Simulation summary

r2SCAN predicts that PdNi3Ge4 (P21/m) (remark: doubtful: it includes the strain energy of another functional's geometry) has a formation energy from the elements of -0.3 eV/atom.
PBEsol gives cubic AlAs a static k value of 12. In experiments on AlAs (F-43m), the static permittivity is 10.1 (zincblende, 300 K).
r2SCAN predicts that an atomically thin sheet of WSe2 (under an in-plane biaxial strain of +2%) has a theoretical band-gap energy of 1.4 eV.
r²SCAN0 predicts that MgScGaO4 (R3m) (under uniaxial strain of +4.5% in the [0001] direction) has a theoretical band-gap energy of 5.6 eV.
HSE06@PBE gives Sb4Se3Te3 (C2) a theoretical band-gap energy of 0.5 eV. Experiment gives Sb2Se1.5Te1.5 (alloy) an optical gap of 0.09 eV (optical properties).
TPSS gives Si2P2O (Cmc21) a CBM effective mass of 0.46 m0.
GW (G0W0@PBE) predicts that HfGeO4 (Cmmm) has a theoretical band-gap energy of 3.3 eV.
MACE-MPA-0 (machine-learned potential) gives Hf2ZrSnO8 (C2/m) a compression modulus of 240 GPa.
PBEsol predicts that Lu2O3 (P-3m1) (on the lattice of La2O3) has a mean distance to the closest neighbouring atom of 2.368 angstrom and a mean distance between the lutetium site and the 7 closest atoms of 2.506 angstrom.
GLLB-SC predicts that PbGeBr4 (C2/m) (remark: doubtful) has a mh* (harmonic average over directions) of 1.852 m0.
optB88-vdW gives Ta2NbMoC4 (Cm) (under biaxial strain of +2.4% in the (001) plane, other dimensions fixed) a theoretical band-gap energy of 0.0 eV.
PBEsol predicts that Be2Zn3S3Se2 (R3m) (-2.25% biaxial strain in the (0001) plane) has a theoretical smallest direct gap of 1.820 eV.